| formula | space group | functional | remark | result |
|---|---|---|---|---|
| MgCd5S2Te4 | P3m1 | DFT (PBEsol) | without LO-TO splitting | top optical phonon 358 cm⁻¹ |
| AsCdGaS | R3m | RPA@r2SCAN | - | energy of formation -0.64 eV per atom |
| Ta2NbWRu2 | Cmmm | DFT (PBEsol) | without LO-TO splitting | top optical phonon 241 cm⁻¹ |
| HfInIrMg | F-43m | DFT (PBEsol) | - | bulk modulus 135 GPa |